Calculated properties

* TiNb2Al2 (P4/mbm, No. 127): AM05 DOS near EF (about ±0.4 eV) 0.780 states/eV per atom